Computed values

crystal  symmetry  functional  remark  formation energy per atom [eV per atom]
Cd₂Zn₃HgS₅Te  P1  DFT-PBEsol  -  -0.58
Al₂SnTe (aluminum tin telluride)  I-42d  DFT-HSE06  -  -0.18
Fe2NiPt4In  Fmmm  MACE-MPA-0 (machine-learned potential)  -  -0.25
PdPt₂NiS₈ (palladium platinum nickel sulfide)  C2/m  r²SCAN+rVV10  doubtful: it includes the strain energy of another functional's geometry  -0.41
Pt3Cu2  P-3m1  DFT-r2SCAN  -  -0.13
Ti3Mo2Ni  P4/mmm  DFT-HSE06  -  -0.14
Cu₂HgSnSe₃S  Cm  DFT-PBEsol  -  -0.29
MgSc₄C₂S  P-6m2  r²SCAN+D3(BJ)  -  -1.06
In₃Al₂P₄As  Imm2  AM05  doubtful: it includes the strain energy of another functional's geometry  -0.31
La₃Te₂S  P-3m1  r²SCAN+SOC  doubtful: it includes the strain energy of another functional's geometry  -2.02
AcHO₂  P2₁/m  DFT (LDA)  doubtful: it includes the strain energy of another functional's geometry  -2.86
FePdNi intermetallic  I4mm  DFT-HSE06  doubtful: it includes the strain energy of another functional's geometry  -0.18